Ni-Cu-In compound Ni2CuIn2 (space group No. 156), (11-20)-oriented surface, 6.3 Å film by LDA => workfunction 4.74 eV
SnGeSb4Te8, arsenic dopant on a tellurium site (As_Te) (site 1 of 4) in a sheet, 1 in 16 by r²SCAN (remark: doubtful) => workfunction 5.02 eV
V-Mo-Au compound V2MoAu (space group No. 123), (110)-oriented surface, 6.6 Å film by r²SCAN => workfunction 4.64 eV
Y-Sc-In compound Y5Sc4In4 (space group No. 87), (101)-oriented surface, 4.4 Å film by LDA => workfunction 2.88 eV
Ru-Ir-Co compound RuIr3Co (space group No. 12), (100)-oriented surface, 9.7 Å film by PBEsol => workfunction 5.11 eV
Hf3Mo2Pd (space group Cmmm), (010) surface, 20.6 Å film by HSE06 => workfunction 4.53 eV
MgY2Sc (space group P4mm), (110) surface, 9.9 Å film by r2SCAN+D3(BJ)-ATM => workfunction 3.16 eV
Rb4PtAs2 (space group R-3m), (11-20) surface, 5.8 Å film by PBEsol => workfunction 1.58 eV
Mo-Ir compound MoIr2 (space group No. 62), (100)-oriented surface, 9.5 Å film by r²SCAN => workfunction 4.88 eV
ScHfAg (space group Pnma), (001) surface, 18.1 Å film by HSE06 => workfunction 3.77 eV
Ta-Rh-Pt compound Ta5Rh4Pt (space group No. 123), (110)-oriented surface, 8.0 Å film by HSE06 => workfunction 4.54 eV
Nb-Ni compound Nb2Ni (space group No. 140), (101)-oriented surface, 11.4 Å film by PBEsol => workfunction 4.22 eV
Ni5Ga2Si (nickel gallium silicide) (space group No. 139), (100)-oriented surface, 3.6 Å film by r2SCAN+rVV10 => workfunction 4.71 eV
Pt-Ni-Cu compound PtNi2Cu3 (space group No. 156), (11-20)-oriented surface, 5.2 Å film by HSE06 (remark: doubtful) => workfunction 4.33 eV
La2PtAl6Si4 (space group R-3m), (10-11) surface, 10.8 Å film by PBEsol => workfunction 3.61 eV
Pd-Ni-Au-Sn compound PdNiAu2Sn6 (space group No. 14), (010)-oriented surface, 9.6 Å film by r2SCAN+rVV10 => workfunction 4.32 eV
GeAsSe, silicon dopant on an arsenic site (Si_As) in a sheet, 1 in 12 by LDA => workfunction 5.05 eV
Pd-Au-In compound PdAuIn2, (110)-oriented film, about 12 Å thick, with Ag for the outermost In by HISS => workfunction 4.70 eV
Ba-Pd-Zn compound BaPdZn2 (space group No. 160), (11-20)-oriented surface, 6.6 Å film by HSE12s => workfunction 2.86 eV
LaAu4 (space group I4/mmm), (001) surface, 7.2 Å film by r²SCAN => workfunction 3.73 eV
V3Ru (space group Cmcm), (001) surface, 10.4 Å film by WC => workfunction 4.35 eV
MoCoGe, (001) film, about 14 Å thick (on the ordered crystal's own axes), with Hf for the outermost Mo by PBEsol => workfunction 3.86 eV
Sr2Pd2Ag (space group P4/mbm), (100) surface, 11.1 Å film by LDA => workfunction 2.67 eV
Hf-Pt-Pd-Cu compound HfPtPdCu (space group No. 119), (100)-oriented surface, 9.9 Å film by r2SCAN+SOC => workfunction 4.44 eV